According to HSE06 hybrid DFT, ordered LiAl0.5In0.5Se0.5S1.5 (space group No. 1) (remark: doubtful: it includes the strain energy of another functional's geometry) has a mixing energy relative to Li2Al2SeS3 and Li2In2SeS3 in the C2 structure of -0.608 meV atom⁻¹.